DFT results

According to r²SCAN, K2ZnN4H8 [P21/c] has an electron effective mass of 0.45 electron masses.

At the r2SCAN+rVV10 level, HAsTeO5 [P21/c] shows an electron effective mass of 0.92 electron masses.

At the r2SCAN+rVV10 level, C3H9N3O3 [P-1] shows an electron effective mass of 5.70 electron masses.

At the r²SCAN level, alumotantite (TaAlO4) shows an electron effective mass of 1.10 electron masses.

At the r2SCAN+U level, WTl3F7 [R3m] shows an electron effective mass of 0.81 electron masses.

According to r²SCAN, Ba2CO3F2 [Pbcn] has an electron effective mass of 1.20 electron masses.

According to r2SCAN+rVV10, KLiThSe3 [Cmcm] has an electron effective mass of 0.86 electron masses.

According to r2SCAN+rVV10, C12H15ClN2OS [P-1] has an electron effective mass of 7.60 electron masses.

According to r2SCAN+rVV10, Cs3TeO4F [P-43m] has an electron effective mass of 0.73 electron masses.

According to r²SCAN, CaCd2F6 [P42/mnm] has an electron effective mass of 0.54 electron masses.

At the r²SCAN level, Al2SrO4 [P21] shows an electron effective mass of 0.44 electron masses.

At the r²SCAN level, PuClF [P-6m2] shows an electron effective mass of 4.60 electron masses.

At the r²SCAN level, RuScSr2O6 [Fm-3m] shows an electron effective mass of 0.71 electron masses.

At the r2SCAN+rVV10 level, ScCe2Cs3S6 [C2/m] shows an electron effective mass of 0.67 electron masses.

When SnO2 (P42/mnm) is measured, the electron mass is 0.3 m_e (density-of-states). At the r²SCAN level, rutile SnO2 [P42/mnm] shows an electron effective mass of 0.22 electron masses.

At the r2SCAN+rVV10 level, Y5RbSe8 [C2/m] shows an electron effective mass of 0.63 electron masses.

At the r²SCAN level, MoCa3O6 [R-3] shows an electron effective mass of 2.50 electron masses.

According to r²SCAN, TiAg3F7 [R3m] has an electron effective mass of 0.72 electron masses.

At the r²SCAN level, Li3AlMo2O14As2 [P-1] shows an electron effective mass of 4.80 electron masses.

At the r²SCAN level, Cd6TiO8 [Fm-3m] shows an electron effective mass of 0.24 electron masses.

According to r²SCAN, Ga8PtO8 [Fm-3m] has an electron effective mass of 0.23 electron masses.

According to r²SCAN, monoclinic TbO2H has an electron effective mass of 0.47 electron masses.

According to r²SCAN, Bi2(SeO3)3 [P21/c] has an electron effective mass of 1.80 electron masses.

At the r2SCAN+U level, Cs2Mn(SO4)2·6H2O [P21/c] shows an electron effective mass of 0.51 electron masses.